{"compound": "2H-CdI2", "space_group": "P-3m1", "method": "rev-vdW-DF2", "lowest optical phonon frequency at Γ (imaginary shown as negative) [cm⁻¹]": 55.91}